DFT results

Calculations on nitrogen substituting for oxygen in Ba2ZrTiO6 in Fm-3m, no. 225 (dopant: N, 8.33%) with GGA-PBE yield a net spin moment of the cell of 1 μB and a largest spin moment on one atom of 0.537 μB.
Calculations on a neutral bismuth-site vacancy (next to 4 Se and 2 Te) in a sheet of BiSbSeTe2 (supercell of 20 atoms) with GGA-PBEsol (remark: doubtful) yield a net spin moment of the cell of 0.001 μB and a largest spin moment on one atom of 0.000 μB.
Calculations on germanium substituting for phosphorus (site 1 of 3) in In2Ga2P3As in R3m, no. 160 (dopant: Ge, 8.33%) with r2SCAN+rVV10 (remark: doubtful) yield a net spin moment of the cell of 0.358 μB and a largest spin moment on one atom of 0.029 μB.
Calculations on Al substituting for Si (site 2 of 2) in SnGeSi2O8 in P1 (1 in 4) with mBJ yield a net spin moment of the cell of 1 μB and a largest spin moment on one atom of 0.754 μB.
Calculations on bismuth substituting for sulfur (site 4 of 5) in 15R-ZnS (1 out of 20) with GGA-PBE (remark: doubtful: the moment doesn't fit the electron count, so bands are partly filled on this k-mesh) yield a net spin moment of the cell of 0.556 μB and a largest spin moment on one atom of 0.094 μB.
Calculations on a neutral La vacancy in CsLaS2 in R-3m (under +2% of biaxial strain in the (0001) plane (on the ordered crystal's own axes), 28-atom cell) with GGA-PBE yield a net spin moment of the cell of 2.992 μB and a largest spin moment on one atom of 0.188 μB.
Calculations on a neutral selenium-site vacancy (site 4 of 6) in a sheet of BiSb3Se6 (supercell of 20 atoms) with DFT-LDA (remark: doubtful) yield a net spin moment of the cell of 0.140 μB and a largest spin moment on one atom of 0.045 μB.
Calculations on Fe substituting for Ga (site 1 of 3) in Ga5AlN6 in R3 (20% Fe) with GGA-PBEsol yield a net spin moment of the cell of 5 μB and a largest spin moment on one atom of 3.437 μB.